Computed values

Task: estimate the DFT-PBEsol result for AuGaTe2 (I-42d).
Answer: elastic constant C44 27.71 GPa, Poisson's ratio (Hill average) 0.334, longitudinal speed of sound in a polycrystal 3.350 km/s, transverse speed of sound in a polycrystal 1.673 km/s and elastic Debye temperature 180.9 K

Q: What does PET-OMat-S (machine-learned potential) give for In7N3Sb4 (R3)?
A: The elastic constant C44 is 20.67 GPa, the Poisson's ratio (Hill average) is 0.314, the longitudinal speed of sound in a polycrystal is 3.826 km/s, the transverse speed of sound in a polycrystal is 1.994 km/s and the elastic Debye temperature is 225.8 K.

Task: estimate the DFT (r2SCAN) result for IrPdSi (F-43m).
Answer: elastic constant C44 58.35 GPa, Poisson's ratio (Hill average) 0.337, longitudinal speed of sound in a polycrystal 5.303 km/s, transverse speed of sound in a polycrystal 2.628 km/s and elastic Debye temperature 356.8 K

Q: What does MACE-MPA-0 (machine-learned potential) give for Li2BaTe2 (I4/mmm)?
A: The elastic constant C44 is 11.56 GPa, the Poisson's ratio (Hill average) is 0.251, the longitudinal speed of sound in a polycrystal is 3.165 km/s, the transverse speed of sound in a polycrystal is 1.825 km/s and the elastic Debye temperature is 196.5 K.

Q: What does MACE-MPA-0 (machine-learned potential) give for CaLi4P2 (R-3m)?
A: The elastic constant C44 is 30.09 GPa, the Poisson's ratio (Hill average) is 0.190, the longitudinal speed of sound in a polycrystal is 7.208 km/s, the transverse speed of sound in a polycrystal is 4.457 km/s and the elastic Debye temperature is 572.0 K.

Task: estimate the MACE-MPA-0 (machine-learned potential) result for Pt8Pd2ZnHg (I4/mmm).
Answer: elastic constant C44 66.23 GPa, Poisson's ratio (Hill average) 0.377, longitudinal speed of sound in a polycrystal 3.932 km/s, transverse speed of sound in a polycrystal 1.749 km/s and elastic Debye temperature 234.2 K

Q: What does SevenNet-l3i5 (machine-learned potential) give for Sr4CaO5 (I4/m)?
A: The elastic constant C44 is 53.73 GPa, the Poisson's ratio (Hill average) is 0.228, the longitudinal speed of sound in a polycrystal is 5.903 km/s, the transverse speed of sound in a polycrystal is 3.503 km/s and the elastic Debye temperature is 449.6 K.

Q: What does PET-MAD-S 1.6 (machine-learned potential) give for Br6CdLi2Sn (R3)?
A: The elastic constant C44 is 10.69 GPa, the Poisson's ratio (Hill average) is 0.318, the longitudinal speed of sound in a polycrystal is 2.926 km/s, the transverse speed of sound in a polycrystal is 1.511 km/s and the elastic Debye temperature is 166.8 K.